DFT results

Crystal	System	Method	Remark	Fermi-referenced Co 2p3/2 XPS binding energy calibrated to a single measured peak [eV]
bare Co(0001) slab	surface Co atom (bonded to 9 Co, and to Cl and Mo of the adsorbate; 0.1 Å above the adsorbate-free surface's top heavy atom) beside reacted MoO2Cl2 (split into ClMoO2 (on Co) and Cl (on Co)), coverage 1.19 per nm²	PBEsol ΔSCF on r2SCAN+rVV10 geometries	its lab check passed, but had no case like this; its calibration, in a metal, may not carry over; other products may be lower; about the mean of a spin-split line	778.17
Ir(111), with a quarter layer of O in fcc hollows (2×2)	Co atom (in C6H5CoO; bonded to 6 C, and to 2 Ir of the surface) of reacted CoCp(CO)2 (split into C6H5CoO (on Ir) and CO (on Ir)), coverage 0.98 per nm²	r2SCAN ΔSCF on r2SCAN+rVV10 geometries	its lab check passed, but had no case like this; its calibration, in a metal, may not carry over; other products may be lower; less sure for a transition metal in a compound	778.89
bare Ru(0001) slab	Co atom (in C6H5CoO; bonded to 6 C, and to 3 Ru of the surface) of reacted CoCp(CO)2 (split into C6H5CoO (on Ru) and CO (on Ru)), coverage 0.99 per nm²	RPBE ΔSCF on r2SCAN+rVV10 geometries	its lab check passed, but had no case like this; its calibration, in a metal, may not carry over; other products may be lower; less sure for a transition metal in a compound	778.77
uncovered (111) face of CoSi$_2$ with a terminal silicon–cobalt–silicon trilayer	surface Co atom (bonded to 7 Si, and to C of the adsorbate; 1.2 Å below the adsorbate-free surface's top heavy atom) beside intact adsorbed W(CO)6, coverage 0.91 per nm²	RPBE ΔSCF on r2SCAN+rVV10 geometries	its lab check passed, but had no case like this; partly dissociated, with a bond stretched by over 18%; its calibration, in a metal, may not carry over; at best metastable, as a reacted form is lower	778.63